{"formula": "gaseous SiCl(NMe2)3", "case": "name: chlorotris(dimethylamino)silane", "xc": "binary-encounter-Bethe (BEB) theory on Hartree-Fock orbitals with an ωB97M-V threshold", "remark": "this method missed its lab check", "peak total electron-impact ionization cross section [Å²]": 28.9}
{"formula": "InGaZnO4 in a low-density amorphous state at 5.24 g/cm³", "case": "O atom (bonded to 2 In and 2 Ga; to 2 In and 1 Ga without the defect; 2.57 Å from the defect) at an O vacancy holding two H (charge 0; as two H on metals; the missing O was bonded to 1 In, 1 Ga and 1 Zn; nearest metals Ga at 1.7 Å, Zn at 2.0 Å, In at 2.6 Å, Zn at 3.0 Å and In at 3.6 Å)", "xc": "DFT-r2SCAN", "remark": "not checked against measurements; a learned potential made the glass; includes a lasting rearrangement of the glass; with the core hole its sign may differ", "initial-state O 1s binding-energy shift (relative to its element's mean in the defect-free film) [eV]": 0.32, "initial-state O 1s binding-energy shift (relative to the same atom without the defect) [eV]": 0.45}
{"formula": "WO3", "sg": "P21/c, #14", "case": "Re dopant on a W site", "xc": "DFT-r2SCAN", "Bader charge of the Re atom (defect charge +1) [e]": 3.17}
{"formula": "clean monoclinic ZrO2(-111) surface", "case": "surface Zr atom (bonded to 6 O, and to F of the adsorbate; 1.2 Å below the adsorbate-free surface's top heavy atom) beside intact adsorbed SF6, coverage 0.75 per nm²", "xc": "HSE06 ΔSCF on r²SCAN+rVV10 geometries", "remark": "its lab check passed, but had no case like this; less sure for a transition metal in a compound", "core-level Zr 3d5/2 binding-energy shift (relative to the substrate's own line) [eV]": 0.21}
{"formula": "C", "sg": "Fd-3m", "case": "Si on C's site next to a vacancy of C, charge +1, spin 1/2, about C2h symmetry, nucleus: Si with 6 C at 1.98 to 2.00 Å, part of the defect, 1.98 Å from the atom with the most spin", "xc": "DFT-HSE06", "net spin on the atom (in its Voronoi cell) [electrons]": 0.013, "net s spin on the atom (in its PAW sphere) [electrons]": -0.011, "net p spin on the atom (in its PAW sphere) [electrons]": -0.026, "net d spin on the atom (in its PAW sphere) [electrons]": 0.050}
{"formula": "proton dissociation step [Al(C2H4NO2)(H2O)4]^2+ <=> [Al(C2H4NO2)(OH)(H2O)3]^+ + H^+ in water", "case": "ligand, in any protonation state: glycinate", "xc": "ωB97M-V/SMD//B3LYP-D4 with 12 explicit outer waters plus a DLPNO-CCSD(T) correction found without them", "remark": "the same calculation in ωB97M-V/SMD missed its lab check; the method's mean absolute error on like measurements is 1.9 log units", "pKa at 25 °C": 4.0}
{"formula": "interstitial O near the interface of amorphous La2O3 on amorphous SiO2", "case": "4.8 Å into the amorphous SiO2 from interface 2, bonded to 1 O + 1 Si at charge 0, bonded to 2 Si at charge -2", "xc": "DFT-HSE06", "remark": "one site in one model", "net spin moment (charge state -1) [μB]": 1, "length of the O atom's shortest bond, to Si (charge state -1) [Å]": 1.649, "intrinsic atomic orbital (IAO) charge of the O atom (charge state -1) [e]": -0.55, "largest Hirshfeld spin of one atom, on O (charge state -1) [μB]": 0.83}
{"formula": "slab model of the orthorhombic Pca21 Hf0.5Zr0.5O2 (011) surface (free-standing, 8 cation layers)", "case": "polar axis c, Hf and Zr in alternate planes, with 3 × (O replaced by NH) on each face per 37 Å² cell", "xc": "HSE06 on r²SCAN+rVV10 geometries", "remark": "not checked against measurements; includes the effect of the field from its faces' net charge; the bare film is only metastable; it may have no barrier to the lower form; only metastable", "energy change from the bare film (per O replaced by NH, taking up NH3 and giving off H2O, negative if favorable) [eV]": 0.938}
{"formula": "oxidation by aqueous H2O2 of the Si–Si bond in silicon modeled as a Si(SiH3)(OH)2–SiH3 cluster", "case": "no further explicit waters, etchant at 1 mol/L, one-step oxidation", "xc": "LC-ωPBE-D3(BJ)/SMD//B3LYP-D4", "remark": "this method missed its lab check", "Gibbs energy barrier at 25 °C (largest rise from the reactants or any minimum reached first) [kJ/mol]": 162.7, "log10 of the Eyring rate per bond in s⁻¹ (25 °C, 1 mol/L of etchant)": -15.7}
{"formula": "low-cristobalite SiO2 (101) facet terminated by single silanols at 4.9/nm²", "case": "C atom (in C5CrO5; bonded to O and Cr; C-O 1.15 Å, C-Cr 1.83 Å) of the adsorbed product of the step Cr(CO)6 → Cr(CO)5* + CO, coverage 0.61 per nm²", "xc": "HSE06 ΔSCF on r²SCAN+rVV10 geometries", "remark": "not checked against measurements; the product may have lower forms; less sure, as electrons probably drifted into a level that the hole pulls down", "core-level C 1s binding-energy shift (relative to C bonded to O and Cr in gaseous Cr(CO)6) [eV]": -1.60}
{"formula": "an extra Rh atom in organosilicate glass (SiCOH) with one methyl group to three Si", "case": "charge +2, Fermi level at mid-gap, mean over cells' lowest sites", "xc": "DFT-r2SCAN", "remark": "not checked against measurements; the glass is a bond-switching model", "solution energy (against bulk Rh) [eV]": 6.52, "solution energy (against a free Rh atom) [eV]": 1.11}
{"formula": "Mg diffusion along the Cu(111)/Ta-terminated WC-type TaN(0001) coincidence interface", "case": "matched at 4:3 surface cells, rotated by 30°, TaN strained by -0.6% and -0.6%", "xc": "RPBE", "remark": "the same calculation in r2SCAN missed its lab check; an idealized interface", "migration barrier of the pair of substitutional Mg and a vacancy on Cu sites (along [-101]) [eV]": 0.85, "migration barrier of the pair of substitutional Mg and a vacancy on Cu sites (along [1-21]) [eV]": 0.85}